| formula | space group | case | method | calculated band gap [eV] | lab value |
|---|---|---|---|---|---|
| CdIn2SiO6 | R3 | +1.5% uniaxial strain along [0001] | r2SCAN meta-GGA | 1.89 | - |
| AsIn$_3$S$_3$ | No. 8 | - | HSE06 hybrid DFT | 1.23 | - |
| Pb2Te3 | P1 | - | HSE06 hybrid DFT | 1.05 | - |
| In2Te | P63/mmc | on the lattice of In2Se | DFT (PBEsol) | 0.00 | - |
| PbSnTe$_2$ | No. 12 | - | GLLB-SC | 0.81 | - |
| ordered Cs$_2$Zn$_{0.5}$Cd$_{0.5}$SbH | No. 6 | -1% [001] uniaxial strain | DFT (PBEsol) | 1.29 | - |
| Ag$_2$F$_4$Zn | No. 139 | - | GW (G₀W₀@HSE06) | 4.45 | - |
| Br$_6$GaK | No. 1 | - | HSE06@PBE | 3.36 | - |
| K$_2$O$_4$U | No. 65 | - | revPBE0 | 4.84 | - |
| NaSe$_2$Sm | No. 166 | - | r2SCAN meta-GGA | 0.00 | - |
| InGa3Al3As7 | R3m | - | RS-DDH+SOC | 0.91 | - |
| Mg$_3$MoN$_3$ | No. 63 | +1.6% (001) biaxial strain | HSE06 hybrid DFT | 0.00 | - |
| TaNb2Mo2W6 | Cm | - | WC | 0.00 | - |
| HgO$_7$V$_2$Zn | No. 5 | C2-ordered, unlike-pair fraction 100% | r2SCAN meta-GGA | 2.34 | - |
| Li2MgSiS4 | I-4 | - | GLLB-SC | 6.08 | - |
| wurtzite-kesterite Ag$_2$S$_4$SiZn | - | at 6 GPa | HSE06 hybrid DFT | 3.22 | Ag2S4SiZn (Pc) at ambient pressure: optical gap 3.28 eV |